ML PtSe2/ML In2Te3 vdW heterostructure (In2Te3 in the polar α-In2Se3 phase), 2×2/√3×√3 interface, twist θ = 30°, polar sheet strained to commensurability, its P toward PtSe2, contact on its CN = 4 side | optB86b-vdW (remark: not checked against measurements) | electrostatic potential step (vacuum above minus below): 0.646 V
polar monolayer CuInP2S6 carrying a H-WTe2 monolayer on top, √3×√3 on 1×1 cells, rotated by 30°, the polar layer strained to fit, the polar layer's dipole towards H-WTe2, which lies on its side with the Cu | rev-vdW-DF2 (remark: not checked against measurements) | electrostatic potential step (vacuum above minus below): 0.582 V
heterostructure of monolayer HfS2 on polar monolayer CuInP2Se6, √3×√3 overlayer rotated by 30° on a 1×1 polar layer strained to match it, the polar layer's out-of-plane polarization pointing away from HfS2, which sits on the face lacking Cu | optB86b-vdW (remark: not checked against measurements) | electrostatic potential step (vacuum above minus below): -0.422 V
AgAlP2S6 monolayer with the CuInP2S6 prototype structure, polar-start relaxation, P pointing up | HSE06 on r²SCAN+rVV10 geometries (remark: not checked against measurements; it has no polar well) | electrostatic potential step (vacuum above minus below): 0.002 V